Computed values

Crystal, Case, Method, Remark, Result
Pt_Ru in Ru(10-11) (site depth 0.3 Å), -, rev-vdW-DF2, -, height h of Pt above the top atoms of the bare surface -0.20 Å; displacement Δr of Pt from its nominal lattice site 0.10 Å; d_min(Pt–Ru) 2.65 Å; Bader charge of the platinum atom -0.50 e; maximum relaxation distance of any host atom 0.04 Å
one Pt_Si substitutional defect at 5.4 Å depth under the C49-TiSi2(021) surface with Si termination, a<c<b cell choice, rev-vdW-DF2, the real surface would probably be partly covered by its own adatoms, height h of Pt above the top atoms of the bare surface -5.44 Å; displacement Δr of Pt from its nominal lattice site 0.11 Å; d_min(Pt–Si) 2.39 Å; d_min(Pt–Ti) 2.67 Å; Bader charge of the platinum atom -1.59 e; maximum relaxation distance of any host atom 0.15 Å